First-principles data

With HSE06-D3(BJ)//r²SCAN+rVV10, we obtain for the etch step (*Ge)(*Si)(*SiH)SiF + HF(g) → (*Ge)(*SiH)SiF2 + *SiH (HF breaking the Si-Si back bond; Ge in place of one of the site's Si neighbours) on Si(100)-(2×1) slab fully H-capped at the dimers, one H per dimer atom (1.18 nm² surface cell) (remark: r2SCAN+rVV10 missed its lab check on barriers) a ΔE‡ relative to the adsorbed state of 1.71 eV, a ΔE<sub>TS</sub> (relative to the separated reactants) of 1.39 eV and an activation barrier in the reverse direction of 2.06 eV.

Calculations on the reaction GeH3* → GeH* + H2(g) (elimination from an adsorbed fragment; the group's H leaves with one of its own H atoms) at two bonded surface atoms (Ge-GeH3 and Ge-H) on otherwise H-passivated Si(110) surface (1.25 nm² surface cell) with RPBE//r²SCAN+rVV10 (remark: not checked against measurements; a higher saddle may lie on the way; the saddle covers only part of the step; the surface rearranged as it relaxed) yield an E<sub>act</sub> of 1.61 eV and an energy barrier of the reverse surface reaction, from adsorbed products of 0.42 eV.